DFT results

Mg5Hf3 (space group P4/mmm) by DFT (r2SCAN) → volume-normalised absorption cross-section of a small spherical particle in water over 400–700 nm 13 μm²/μm³, volume-normalised absorption cross-section of a small spherical particle in water over 700–1350 nm 2.0 μm²/μm³
MgPd6Te2 (space group P-62m) by DFT (r2SCAN) → volume-normalised absorption cross-section of a small spherical particle in water over 400–700 nm 17 μm²/μm³, volume-normalised absorption cross-section of a small spherical particle in water over 700–1350 nm 5.9 μm²/μm³